DFT results

a perovskite superlattice with SrTiO<sub>3</sub> and CaHfO<sub>3</sub> layered parallel to the (110) plane (1 and 1 cation planes in turn, stress-free, space group Ccc2, pseudocubic axes a ≤ b, single domain at 0 K and fixed strain) was studied in r²SCAN+rVV10 with PBEsol's Born charges and ε∞ (remark: this method missed its lab check; the cell is polar, so this may be a frozen ferroelectric's response; omits the quantum motion that keeps real SrTiO3 non-polar), where its average static dielectric constant equals 33.7, its total (electronic + ionic) out-of-plane dielectric constant equals 41.8, its static k-value in the a direction equals 39.4, its static κ along the b axis equals 39.4 and its c-axis static κ equals 22.3. polar orthorhombic (Pca21) HfO2 with La on 12.5% of the cation sites and compensating vacancies on 3.12% of the O sites, with the dopants clustered on neighbouring sites (stress-free, Hf28La4O62 cell) was studied in DFT (r2SCAN) (remark: the polar phase is strongly distorted), where its tr(ε^S)/3 (static, relative) equals 27.3, its long-axis (a) static dielectric constant, strain-clamped equals 22.2, its ε<sub>b</sub> at fixed strain (static) equals 30.7 and its static dielectric constant parallel to the polarization axis c at constant strain equals 29.1. Within DFT-PBEsol, polar orthorhombic HfO<sub>2</sub> (space group 29) with cation-site La at 6.25% and compensating O vacancies on 1.56% of the O sublattice (stress-free, Hf<sub>30</sub>La<sub>2</sub>O<sub>63</sub> SQS supercell, one configuration) is found to have a tr(ε^S)/3 (static, relative) of 23.3, a long-axis (a) static dielectric constant, strain-clamped of 20.9, an ε<sub>b</sub> at fixed strain (static) of 25.0 and a static dielectric constant parallel to the polarization axis c at constant strain of 24.0. perovskite SrTiO<sub>3</sub>:La,Al (1 La_Sr + 1 Al_Ti per 4 f.u.) (lowest-energy ordering identified, epitaxial (001) film strained biaxially by +2%, P1, axes a<sub>pc</sub> ≤ b<sub>pc</sub>, single-domain state at T = 0 K, strain held fixed) was studied in DFT (LDA) (remark: the same calculation in r2SCAN+rVV10 missed its lab check; functionals disagree on how polar it is; for one orientation of the dopants; the cell is polar, so this may be a frozen ferroelectric's response; its symmetry isn't settled; omits the quantum motion that keeps real SrTiO3 non-polar), where its average static dielectric constant equals 302, its static dielectric constant perpendicular to the film equals 49.7, its static k-value in the a direction equals 207, its static κ along the b axis equals 650 and its c-axis static κ equals 49.6. rutile TiO<sub>2</sub> with 1 Ti replaced by In and 1 by V in a supercell of 8 formula units (most stable configuration found, fully relaxed cell, P1 symmetry, parent rutile axes a ≤ b, monodomain response at 0 K and fixed strain) was studied in r²SCAN+rVV10 with PBEsol's Born charges and ε∞ (remark: this method missed its lab check; the cell is polar, so this may be a frozen ferroelectric's response; undoped rutile TiO2 comes out much too soft), where its average static dielectric constant equals 60.5, its static k-value in the a direction equals 57.9, its static κ along the b axis equals 57.5 and its c-axis static κ equals 66.2. polar orthorhombic (Pca21) Hf0.5Zr0.5O2 with Cd on 3.12% of the cation sites and compensating vacancies on 1.56% of the O sites (stress-free, one quasi-random Zr16Hf15CdO63 cell) was studied in hybrid DFT (HSE06), where its tr(ε^S)/3 (static, relative) equals 22.7, its long-axis (a) static dielectric constant, strain-clamped equals 19.8, its ε<sub>b</sub> at fixed strain (static) equals 24.0 and its static dielectric constant parallel to the polarization axis c at constant strain equals 24.2. monoclinic (P21/c) HfO2 with Ce on 6.25% of the cation sites (clamped to the polar phase's (001) plane at -2% biaxial strain, in its own lowest orientation, one quasi-random Hf30Ce2O64 cell) was studied in DFT (LDA) (remark: not checked against measurements), where its tr(ε^S)/3 (static, relative) equals 17.6, its out-of-plane static permittivity at fixed strain, long axis along the film normal and twofold axis in plane equals 15.2, its orientationally averaged ε<sub>∞</sub> equals 5.18, its minimum principal static dielectric constant (clamped, constant strain) equals 14.9, its intermediate principal static κ at fixed strain equals 18.2 and its largest principal static relative permittivity ε^S equals 19.6. polar orthorhombic HfO<sub>2</sub> (space group 29) with cation-site Al at 6.25% and compensating O vacancies on 1.56% of the O sublattice ((001) growth plane, 0% biaxial strain, disorder represented by a single quasi-random Hf<sub>30</sub>Al<sub>2</sub>O<sub>63</sub> supercell) was studied in DFT (LDA) (remark: not checked against measurements), where its tr(ε^S)/3 (static, relative) equals 23.0, its film k value (static, out-of-plane, fixed strain) equals 25.6, its orientationally averaged ε<sub>∞</sub> equals 5.05, its long-axis (a) static dielectric constant, strain-clamped equals 19.6, its ε<sub>b</sub> at fixed strain (static) equals 23.7 and its static dielectric constant parallel to the polarization axis c at constant strain equals 25.6. Within r²SCAN+rVV10, polar orthorhombic Hf<sub>0.75</sub>Zr<sub>0.25</sub>O<sub>2</sub> (space group 29) with cation-site Sc at 6.25% and compensating O vacancies on 1.56% of the O sublattice (stress-free, Hf<sub>23</sub>Zr<sub>7</sub>Sc<sub>2</sub>O<sub>63</sub> SQS supercell, one configuration) is found to have a tr(ε^S)/3 (static, relative) of 21.7, a long-axis (a) static dielectric constant, strain-clamped of 19.1, an ε<sub>b</sub> at fixed strain (static) of 22.9 and a static dielectric constant parallel to the polarization axis c at constant strain of 22.9. polar orthorhombic Hf<sub>0.5</sub>Zr<sub>0.5</sub>O<sub>2</sub> (space group 29) with cation-site Er at 6.25% and compensating O vacancies on 1.56% of the O sublattice ((111) growth plane, 0% biaxial strain, disorder represented by a single quasi-random Hf<sub>15</sub>Zr<sub>15</sub>Er<sub>2</sub>O<sub>63</sub> supercell) was studied in DFT (r2SCAN) (remark: not checked against measurements), where its tr(ε^S)/3 (static, relative) equals 23.5, its film k value (static, out-of-plane, fixed strain) equals 23.2, its orientationally averaged ε<sub>∞</sub> equals 4.80, its long-axis (a) static dielectric constant, strain-clamped equals 20.3, its ε<sub>b</sub> at fixed strain (static) equals 25.0 and its static dielectric constant parallel to the polarization axis c at constant strain equals 25.3. the tetragonal (P42/nmc) phase of ZrO<sub>2</sub> with cation-site La on 3.12% of cation sites and anion-site Cl on 1.56% of anion sites (stress-free, Zr<sub>31</sub>LaO<sub>63</sub>Cl SQS supercell, one configuration) was studied in DFT-PBEsol (remark: the same calculation in r2SCAN+rVV10 missed its lab check; the tetragonal cell is distorted, and is tetragonal only on average; functionals disagree widely), where its tr(ε^S)/3 (static, relative) equals 49.5, its minimum principal static dielectric constant (clamped, constant strain) equals 22.2, its intermediate principal static κ at fixed strain equals 53.7 and its largest principal static relative permittivity ε^S equals 72.6. Within DFT-PBEsol, Al-substituted rutile TiO<sub>2</sub> (16-f.u. supercell, 2 Al_Ti, 1 oxygen vacancy) (lowest arrangement found, (101) film strained 50% of the way to the lattice of RuO2, space group P1, the ideal rutile cell's axes, single domain at 0 K and fixed strain) (remark: the same calculation in r2SCAN+rVV10 missed its lab check; the rutile cell can't hold a distortion that may lower it; for one orientation of the dopants; the cell is polar, so this may be a frozen ferroelectric's response; undoped rutile TiO2 comes out much too soft) is found to have an average static dielectric constant of 229, a static dielectric constant perpendicular to the film of 371, a static k-value in the a direction of 108, a static κ along the b axis of 98.4 and a c-axis static κ of 480. Within DFT (r2SCAN), monoclinic (P21/c) ZrO2 with Al on 6.25% of the cation sites and compensating vacancies on 1.56% of the O sites (clamped to the polar phase's (111) plane at +3% biaxial strain, in its own lowest orientation, one quasi-random Zr30Al2O63 cell) (remark: not checked against measurements) is found to have a tr(ε^S)/3 (static, relative) of 21.2, a zero-frequency out-of-plane permittivity, strain-clamped, with long axis roughly 55° and twofold axis roughly 55° from the film normal and the normal in the obtuse monoclinic angle of 20.4, an orientationally averaged ε<sub>∞</sub> of 4.84, a minimum principal static dielectric constant (clamped, constant strain) of 17.4, an intermediate principal static κ at fixed strain of 21.4 and a largest principal static relative permittivity ε^S of 24.8. Pca21-phase ZrO<sub>2</sub> with lanthanum on 6.25% of its cation sites, 1.56% of its O sites vacant to compensate and a further 1.56% vacant without compensation (stress-free, Zr<sub>30</sub>La<sub>2</sub>O<sub>62</sub> SQS supercell, one configuration) was studied in hybrid DFT (HSE06) (remark: not checked against measurements), where its tr(ε^S)/3 (static, relative) equals 26.5, its orientationally averaged ε<sub>∞</sub> equals 4.91, its long-axis (a) static dielectric constant, strain-clamped equals 22.0, its ε<sub>b</sub> at fixed strain (static) equals 27.7 and its static dielectric constant parallel to the polarization axis c at constant strain equals 29.7. Within r²SCAN+rVV10 with PBEsol's Born charges and ε∞, the 8-formula-unit anatase TiO<sub>2</sub> supercell with 2 Hf substituted for Ti (single quasirandom cell, relaxed to σ = 0, SG C2/m, ideal anatase axes a ≤ b, one domain, 0 K, constant strain) (remark: this method missed its lab check; functionals give different space groups) is found to have an average static dielectric constant of 55.0, a static k-value in the a direction of 92.7, a static κ along the b axis of 49.4 and a c-axis static κ of 22.8. Within DFT (r2SCAN), ZrO<sub>2</sub>:Ge (6.25 cat%) in the monoclinic P21/c phase (epitaxially strained to the (111) plane of the polar phase at -2% biaxial strain, in its own lowest-energy orientation, single Zr<sub>30</sub>Ge<sub>2</sub>O<sub>64</sub> SQS) (remark: not checked against measurements; the monoclinic phase is strongly distorted) is found to have a tr(ε^S)/3 (static, relative) of 22.1, a static permittivity normal to the film at fixed strain, with its long axis at about 55° to the film's normal, its twofold axis at about 55° to the film's normal and the normal within its acute angle of 20.2, an orientationally averaged ε<sub>∞</sub> of 4.81, a minimum principal static dielectric constant (clamped, constant strain) of 16.4, an intermediate principal static κ at fixed strain of 21.9 and a largest principal static relative permittivity ε^S of 27.9.